Compound	Method	Shortest Cu-Cu contact [angstrom]
Cu (fcc) STGB Σ13 [-111] (431)	r²SCAN	2.29